{"formula": "Co1 Si2", "sg": "Fm-3m", "case": "F randomly substituted for Co, 9% of Co sites, equivalent to 2.9 per 100 total lattice sites, no thermal vibrations, isotropic average", "xc": "LDA + Kubo-Greenwood on PBEsol geometries", "remark": "many defects may have changed form on relaxing; not fully relaxed", "ρ_res [μΩ·cm]": 70.5, "ratio of residual resistivity ρ0 to defect content [μΩ cm per % of sites]": 24}